{"formula": "Cu7Rh3(110) surface", "sg": "C2/m", "case": "7.0 Å thick layer", "xc": "r²SCAN", "electronic density of states near the Fermi level (within about 0.2 eV) [states/eV per atom]": 0.981}
{"formula": "BiNb5(100) surface", "sg": "Cmmm", "case": "6.9 Å thick layer", "xc": "r2SCAN+SOC", "remark": "doubtful", "electronic density of states near the Fermi level (within about 0.2 eV) [states/eV per atom]": 0.891}
{"formula": "MgScZnIn", "sg": "F-43m", "case": "(110) surface, 12.0 Å film", "xc": "r²SCAN", "remark": "doubtful", "electronic density of states near the Fermi level (within about 0.2 eV) [states/eV per atom]": 0.441}
{"formula": "tetragonal YSi2", "xc": "r2SCAN+SOC", "electronic density of states near the Fermi level (within about 0.2 eV) [states/eV per atom]": 0.404}
{"formula": "ScAs", "case": "slab cut parallel to the (001) plane, approx. thickness 14 Å, Ti instead of the outermost Sc", "xc": "LDA", "electronic density of states near the Fermi level (within about 0.2 eV) [states/eV per atom]": 0.588}
{"formula": "Ir4RuY5(110) surface", "sg": "P4/mmm", "case": "7.2 Å thick layer", "xc": "r2SCAN+SOC", "remark": "doubtful", "electronic density of states near the Fermi level (within about 0.2 eV) [states/eV per atom]": 0.637}
{"formula": "PdMg2(100) surface", "sg": "I4/mcm", "case": "12.6 Å thick layer", "xc": "HISS", "remark": "doubtful", "electronic density of states near the Fermi level (within about 0.2 eV) [states/eV per atom]": 0.393}
{"formula": "Ta2InSe2S2", "sg": "Imm2", "case": "(100) surface, 6.8 Å film", "xc": "PBEsol", "electronic density of states near the Fermi level (within about 0.2 eV) [states/eV per atom]": 0.190}
{"formula": "Mg3Pd", "case": "(11-20) film, about 12 Å thick, with Li for the outermost Mg", "xc": "r²SCAN", "remark": "doubtful", "electronic density of states near the Fermi level (within about 0.2 eV) [states/eV per atom]": 0.404}
{"formula": "TaPtTe5", "sg": "Cmcm", "case": "sheet, 1 layer", "xc": "r2SCAN+D3(BJ)", "electronic density of states near the Fermi level (within about 0.2 eV) [states/eV per atom]": 0.243}
{"formula": "IrPdCuGa", "sg": "F-43m", "xc": "optB88-vdW", "electronic density of states near the Fermi level (within about 0.2 eV) [states/eV per atom]": 0.349, "mean Fermi velocity ⟨vF⟩ [10⁵ m/s]": 5.680}
{"formula": "ZnAg2La3(110) surface", "sg": "P4/mmm", "case": "5.3 Å thick layer", "xc": "r2SCAN+SOC", "electronic density of states near the Fermi level (within about 0.2 eV) [states/eV per atom]": 1.387}